Computed values

We ran r2SCAN on neutral V_Sr (3-fold site) in orthorhombic Sr2Si (24-atom cell, Sr-rich growth conditions) and found that its defect formation energy is 2.65 eV.

When a neutral Ti vacancy in Ti2TaB6 in P-31m (54-atom cell, from the pure elements) is calculated with rMS-RPBEl (remark: doubtful: it includes the strain energy of another functional's geometry), the defect formation energy is 3.45 eV.

We ran r2SCAN on neutral O_i in monoclinic SnGe11 in #6 (24-atom cell, Sn-rich growth conditions) and found that its defect formation energy is -1.55 eV.

When neutral U_i in tetragonal USb2 in #129 (24-atom cell, U-rich growth conditions) is calculated with PET-OMat-S (machine-learned potential), the defect formation energy is 1.60 eV.

We ran r2SCAN+D4 on a neutral Al-on-Ga antisite in CuGa4AlO8 in F-43m (28-atom cell, from the pure elements) and found that its defect formation energy is -2.98 eV.

When neutral In_P (site 1 of 3) in monoclinic In6N2P3Sb in #6 (24-atom supercell, elemental reference states) is calculated with r2SCAN, the defect formation energy is 2.60 eV.

When neutral V_Se in monoclinic CsAuSe2S in #15 (30-atom supercell, elemental reference states) is calculated with r2SCAN+SOC (remark: doubtful: it includes the strain energy of another functional's geometry), the defect formation energy is 0.39 eV.

When neutral V_Sn in tetragonal Zn2SnSe4 in #111 (28-atom supercell, elemental reference states) is calculated with HSE06 (remark: doubtful: it includes the strain energy of another functional's geometry), the defect formation energy is 2.64 eV.

When a neutral Sn-on-Pt antisite (5-fold site) in Ba2Pt3AgSn4 in P-4m2 (30-atom cell, from the pure elements) is calculated with PBEsol, the defect formation energy is 1.06 eV.

We ran r2SCAN on a neutral H vacancy in LiNiH3 in Pm-3m (40-atom cell, from the pure elements) and found that its defect formation energy is 0.69 eV.

When neutral Nb_Sb in tetragonal GeNb2SiSb2 in #115 (24-atom supercell, elemental reference states) is calculated with TM (remark: doubtful: it includes the strain energy of another functional's geometry), the defect formation energy is 2.74 eV.

We ran PET-MAD-S 1.6 (machine-learned potential) on neutral V_Zr (8-fold site) in hexagonal Zr5Sn3C in #193 (36-atom supercell, elemental reference states) and found that its defect formation energy is 1.74 eV.

When neutral N_i in tetragonal Ca3Pd2 in #127 (30-atom cell, Pd-rich growth conditions) is calculated with r2SCAN+D3(BJ)-ATM, the defect formation energy is -1.73 eV.

When neutral Ge_Pd in orthorhombic Pt2PdGe in #69 (32-atom supercell, elemental reference states) is calculated with PBEsol, the defect formation energy is 1.49 eV.

We ran r2SCAN on a neutral Br vacancy (site 2 of 2) in TiBr2 in C2/m (36-atom cell, Ti-rich) (remark: doubtful: it includes the strain energy of another functional's geometry) and found that its defect formation energy is 0.67 eV.

We ran HSE06 on neutral Mg_Zn in tetragonal MgCd2ZnSe4 in #111 (32-atom supercell, elemental reference states) and found that its defect formation energy is -1.14 eV.

When neutral V_Sr (11-fold site) in monoclinic Sr2PdGe2 in #12 (30-atom supercell, elemental reference states) is calculated with r2SCAN+D3(BJ)-ATM (remark: doubtful: it includes the strain energy of another functional's geometry), the defect formation energy is 3.83 eV.

When neutral H_i in hexagonal NbWIr6 in #187 (24-atom supercell, elemental reference states) is calculated with HSE06 (remark: doubtful: it includes the strain energy of another functional's geometry), the defect formation energy is 0.81 eV.

When neutral V_Pt in orthorhombic Mg8Pt2Bi3 in #65 (26-atom supercell, elemental reference states) is calculated with r2SCAN, the defect formation energy is 3.29 eV.

We ran r2SCAN on neutral V_Sb in tetragonal AgCu2SbTe4 in #121 (40-atom supercell, elemental reference states) and found that its defect formation energy is 1.75 eV.

We ran PET-MAD-S 1.6 (machine-learned potential) on neutral Ca_i in tetragonal Ba5Ca in #123 (24-atom cell, Ca-rich growth conditions) and found that its defect formation energy is 1.54 eV.

We ran PBEsol on neutral V_Si (next to 4 Ge) in rhombohedral Sn2Si4CGe5 in #146 (24-atom supercell, elemental reference states) and found that its defect formation energy is 0.81 eV.

When neutral V_N (next to 3 Ge and 1 Hf) in rhombohedral HfGe5N8 in #166 (28-atom supercell, elemental reference states) is calculated with PET-MAD-S 1.6 (machine-learned potential), the defect formation energy is 1.76 eV.

When neutral Si_Ge in tetragonal Si5CGe4 in #82 (40-atom supercell, elemental reference states) is calculated with PET-OMAD-S (machine-learned potential), the defect formation energy is -0.04 eV.

When a neutral Sb vacancy in Al5As4Sb in Cm (50-atom cell, from the pure elements) is calculated with r2SCAN, the defect formation energy is 3.20 eV.

When neutral V_N (site 1 of 3) in monoclinic PbN3Cl in #11 (40-atom supercell, elemental reference states) is calculated with PBEsol (remark: doubtful), the defect formation energy is 0.38 eV.

When neutral V_Pd (site 2 of 5) in tetragonal Hf3Pd12Ag in #123 (32-atom supercell, elemental reference states) is calculated with PBEsol, the defect formation energy is 1.59 eV.

When neutral Co_Ge in orthorhombic Ru3Co3Ge2Si4 in #38 (36-atom supercell, elemental reference states) is calculated with PBEsol, the defect formation energy is -0.05 eV.

When neutral Mg_Ni in tetragonal MgY2Ni in #123 (32-atom supercell, elemental reference states) is calculated with HSE06 (remark: doubtful: it includes the strain energy of another functional's geometry), the defect formation energy is 0.88 eV.

We ran HSE06 on neutral V_Co in rhombohedral Co2PtNiAl4 in #166 (32-atom supercell, elemental reference states) (remark: doubtful: it includes the strain energy of another functional's geometry) and found that its defect formation energy is 1.10 eV.

When a neutral Ba vacancy in BaPd2Ag4 in I4/mmm (28-atom cell, from the pure elements) is calculated with TM (remark: doubtful: it includes the strain energy of another functional's geometry), the defect formation energy is 2.94 eV.

We ran r2SCAN on a neutral Hf-on-Ge antisite (site 1 of 2) in HfSnGe2O8 in Imm2 (36-atom cell, from the pure elements) (remark: doubtful) and found that its defect formation energy is -5.89 eV.